First-principles data

Task: estimate the DFT-HSE06 result for Y₃Ag₂AuTe₆ [P31m, trigonal].
Answer: mean atomic volume 31.6 Å³/atom

Task: estimate the Boltzmann equation in r²SCAN+rVV10 result for Cs6InSb3 [P21/m] (temperature: 300).
Answer: average κ$_{lat}$ (r2SCAN+vdW, 300 K) 0.31 W/(m·K), minimum over directions of the lattice thermal conductivity κ$_l$ at 300 K from r2SCAN Boltzmann transport 0.29 W/(m·K), ratio of largest to smallest principal lattice thermal conductivity at 300 K from the phonon Boltzmann equation at the r²SCAN level 1.18, average relative linewidth ⟨Γ/ω⟩ at 300 K from the r2SCAN phonon Boltzmann equation 4.51 % and wave-like tunneling fraction of the lattice thermal conductivity at 300 K from the Boltzmann transport equation with r2SCAN 34.66 %

Task: estimate the DFT-PBEsol result for BaTaO3 [Pm-3m].
Answer: E$_{form}$ -2.99 eV/atom

Q: What does DFT-r2SCAN give for ordered Hf$_{0.5}$Ti$_{0.5}$O$_2$ [Pca2$_1$]?
A: The theoretical VBM–CBM gap is 3.05 eV.
In the lab, Hf0.5Ti0.5O2 (orthorhombic, Pbcn) shows an optical gap of 3.42 eV (nanostructure, nanocrystalline sputtered film, allowed indirect transition, optical transmission).

Q: What does DFT-r2SCAN give for SrNiH$_3$ [P6$_3$/mmc]?
A: The bulk elastic modulus is 64 GPa.

Task: estimate the r²SCAN, with independent particles result for IrB [P-6m2].
Answer: 193 nm k value of the film 1.81, film refractive index at 193 nm 2.25 and absorber thickness for OD = 3 at λ = 193 nm 58 nm

Q: What does DFT-HSE06 give for TlSbO2 [C2/c]?
A: The theoretical smallest valence-to-conduction band separation at the same k-point is 2.91 eV.

Q: What does DFT-r2SCAN give for Sm$_3$BiO$_3$ [P4$_2$/mnm]?
A: The mean atomic volume is 20.4 Å³/atom.

Task: estimate the DFT-HSE06 result for KSr$_3$Cd$_2$Ga$_3$Ge$_{18}$ [R3].
Answer: theoretical smallest valence-to-conduction band separation at the same k-point 0.49 eV

Task: estimate the Meep, on r²SCAN+U with the gap of HSE06 result for CoVO$_4$ [P2/c].
Answer: wire grid polarizer contrast ratio at 365 nm 24.7 dB and wire grid polarizer transmission (365 nm) 67 %

Task: estimate the DFT-HSE06 result for chalcopyrite BeGeN$_2$.
Answer: mean atomic volume 9.1 Å³/atom

Task: estimate the r²SCAN, of the electrons alone, at long wavelengths result for B$_2$P$_2$O$_7$F$_2$ [P3].
Answer: birefringence magnitude 0.087 and refr. index 1.530

Q: What does DFT-r2SCAN give for Al$_2$S$_3$ [Pna2$_1$]?
A: The total magnetic moment per atom is 0.00 μB per atom.

Q: What does HSE06 with spin-orbit coupling give for LiTiPtGa [F$\bar{4}$3m]?
A: The difference between the minimum direct gap and the fundamental gap (HSE06+SOC) is 0.39 eV.

Q: What does r²SCAN+U give for Cs$_2$Ni$_2$W$_3$O$_{12}$ [C2/m]?
A: The density is 6.31 g/cm³ and the ΔE vs. competing phases is 116 meV atom⁻¹.

Task: estimate the DFT-r2SCAN result for Ca4ZrTiNb2O12 [P-1].
Answer: density 4.62 g/cm³, ΔE vs. competing phases 35 meV atom⁻¹, E$_{coh}$ 6.57 eV/atom and N(E$_F$) 0.20 per eV per atom